DFT results

When the (10-1) surface of GaRuO4 (P21/c) (ending in 2 O over GaRu) is calculated with DFT-r2SCAN, the energy of filled surface states above the top of the valence band is 0.17 eV and the mean in-plane tensile surface stress is 1.0 N/m.

When Bi₄As₂Se₃ (No. 164) is calculated with DFT-HSE06, the calculated monolayer energy gap is 0.82 eV.

When the (100) surface of YRuGa3 (Pm-3m) (ending in 4 Ga over YRu2 and, on the other side, ending in Y2RuGa over 4 Ga) is calculated with DFT-r2SCAN, the mean specific surface energy is 1.51 J m-2 and the half the trace of the mean surface stress tensor (tensile positive) is 1.4 N/m.

When a Hf_Ge center in ordered GeSe₀.₇₅S₀.₂₅ (No. 2) (Wyck. 2i, x/a = 0.24, y/b = 0.62, z/c = 0.62) is calculated with r2SCAN+rVV10 with HSE06 band edges (remark: further charges may be stable), the transition level ε(2+/+) measured from the VBM is 0.73 eV and the transition level ε(2+/+) measured down from the CBM is 0.73 eV.